Formula, Symmetry, Case, Method, Result
Ti4Ag4Cu4AlGa3, "P-43m, No. 215", -, DFT-r2SCAN, density 7.729 g/cm³; mean distance to the nearest neighbour 2.681 Å; lattice constant a 6.207 Å; mean distance from Al to its 8 nearest neighbours 2.676 Å; mean distance from Ga to its 8 nearest neighbours 2.692 Å
Sc3GaAl2N6, "Pm, No. 6", "neutral vacant Sc site (site 1 of 3), 24-atom supercell", DFT-r2SCAN, mean outward shift of the defect site's first shell of neighbours 0.073 Å; largest shift of a host atom 0.146 Å
Lu2SnCl2, P-3m1, "sheet, 2 layers", optB88-vdW, cleavage energy 0.4 J/m2
PdZrAs2(100), "P4/nmm, No. 129", t_film = 9.7 Å, optB88-vdW, work function 4.7 eV
Ba4Hf3O10, "I4/mmm, No. 139", "substitutional Sr impurity at the Ba site (9-fold site), on 1 of 8 sublattice sites", DFT-HSE06, calculated widest gap near the Fermi level 5.157 eV; calculated gap between filled and empty levels 5.157 eV
Y4Zn4AlPb, "P4/m, No. 83", -, PET-OMat-S (machine-learned potential), formation energy -0.4 eV/atom
Rh4Ni2In2BC, "I4/mmm, No. 139", -, DFT-HSE06, calculated band gap 0.0 eV
FeBi2HfO6(010), "P21/c, No. 14", t_film = 9.0 Å, DFT-HSE06, calculated band gap 3.0 eV